{"compound": "Ca4Co", "space_group": "Pm-3m", "method": "GGA-PBEsol", "E_f [eV per atom]": 0.17}
{"compound": "LaIrSi", "space_group": "P4/nmm", "method": "SCAN", "remark": "doubtful: it includes the strain energy of another functional's geometry", "E_f [eV per atom]": -1.06}
{"compound": "AgZr2Al", "space_group": "P4/mmm", "method": "DFT-LDA", "E_f [eV per atom]": -0.33}
{"compound": "AlAuS2", "space_group": "#166", "method": "SG4", "E_f [eV per atom]": -0.68}
{"compound": "IrTi4", "space_group": "#87", "method": "r²SCAN", "E_f [eV per atom]": -0.48}
{"compound": "BeMgSe2", "space_group": "#8", "method": "GGA-PBEsol", "E_f [eV per atom]": -0.96}
{"compound": "CsPdO6Cl", "space_group": "P312", "method": "HSE", "E_f [eV per atom]": -0.02}
{"compound": "As3O2S4Sb", "space_group": "#8", "method": "MACE-MPA-0+D3(BJ) (machine-learned potential)", "E_f [eV per atom]": -0.52}
{"compound": "BaAuCd3", "space_group": "I4mm", "method": "r2SCAN+SOC", "E_f [eV per atom]": -0.44}
{"compound": "CuPdSc", "space_group": "#63", "method": "PET-OMat-S (machine-learned potential)", "E_f [eV per atom]": -0.59}
{"compound": "CsRbKAt3", "space_group": "C2/m", "method": "optB88-vdW", "E_f [eV per atom]": -1.62}
{"compound": "Bi2BrS4Sc", "space_group": "#12", "method": "BEEF-vdW", "E_f [eV per atom]": -1.02}